Simulation summary

Q: What does HSE06 give for CdHg2ZnTe3S (Pm)?
A: The alloy formation enthalpy from the Amm2 parent compounds CdHg<sub>2</sub>ZnTe<sub>4</sub> and CdHg<sub>2</sub>ZnS<sub>4</sub> is 33.40 meV/atom.

Task: estimate the HSE06 result for CdHg<sub>2</sub>ZnTe<sub>2</sub>S<sub>2</sub> (Amm2).
Answer: alloy formation enthalpy from the Amm2 parent compounds CdHg<sub>2</sub>ZnTe<sub>4</sub> and CdHg<sub>2</sub>ZnS<sub>4</sub> 44.15 meV/atom